Calculated properties

When wurtzite AlN:Mg (12.5% of cation sites) with compensating N vacancies (4.17% of N sites) (cell and ions relaxed to zero stress, single Al42Mg6N46 SQS cell) is calculated with r2SCAN+rVV10 (remark: the same calculation in HSE06 missed its lab check), the computed energy gap (counting any defect levels) is 1.20 eV.